formula  space group  functional  ΔE(VB1–VB2) [eV]
RuMo2S4  P-1  r2SCAN  0.14